Computed values

Compound & System & Method & Remark & Stable charge with the Fermi level at the VBM of amorphous Si3N4 [e] & Stable charge with the Fermi level at the CBM of amorphous Si3N4 [e] \\
\hline
V_N near the SiO2/Si3N4 interface & within a-Si3N4, 1.8 Å beyond interface 1, first shell of 3 Si & DFT-HSE06 & one site in one model; shallow levels aren't counted; the defect moves or rebonds away from this site & 1 & -1 \\